{"formula": "triclinic ordered Mo0.5W1.5OsTe4", "sg": "P1", "xc": "hybrid DFT (HSE06)", "theoretical band gap [eV]": 0.79}
{"formula": "CrTiZrN3", "sg": "I4mm", "xc": "DFT (PBEsol)", "remark": "without LO-TO splitting", "highest zone-center phonon frequency [cm-1]": 684}
{"formula": "MnAuAg", "sg": "I4mm", "case": "(110) surface, 11.8 Å film", "xc": "hybrid DFT (HSE06)", "spin polarisation near the Fermi level [%]": -20.14, "largest spin moment on one atom [μB]": 4.601}
{"formula": "hexagonal SrPdTe", "sg": "P-6m2", "case": "neutral Pd antisite on the Te site (site 1 of 2), 36-atom cell", "xc": "DFT (PBEsol)", "density of states within about 0.4 eV of the Fermi level [states/eV per atom]": 0.148}